Computed values

PET-OMat-S (machine-learned potential) predicts that NbAu2Zn3 (P4/mmm, #123) has a mean atomic volume of 16.2 A^3/atom.